TaW3B4 in Imm2, (001) slab; r2SCAN; surface energy 2.90 J m⁻²
Ca6Au5Sb in Immm, (123) surface; r2SCAN; surface energy 0.66 J m⁻²
chalcopyrite AgGaS2 in I-42d, (102) surface; r²SCAN+rVV10; surface energy 0.64 J m⁻²
Hf2Al in P6_3/mmc, (10-10) slab; r2SCAN; surface energy 2.14 J m⁻²
KTaTeO6 in Imma, (112) slab; r2SCAN; surface energy 1.18 J m⁻²
La2BC in C2/m, (40-3) surface; r2SCAN; surface energy 0.86 J m⁻²
Sc7C2O6 in Fm-3m, (100) slab; r2SCAN; surface energy 1.20 J m⁻²
CsDyTe4 in P4/nbm, (111) slab; r²SCAN+rVV10; surface energy 0.45 J m⁻²
Ba8Zn9Al2Si35 in R3, (11-20) slab; r2SCAN; surface energy 0.84 J m⁻²
TaPd3 in Pmmn, (101) slab; r2SCAN; surface energy 2.15 J m⁻²
m-lanthanum niobate, (010) slab; PBEsol; surface energy 0.60 J m⁻²
antiperovskite La3InN, (111) slab; PBEsol; surface energy 1.09 J m⁻²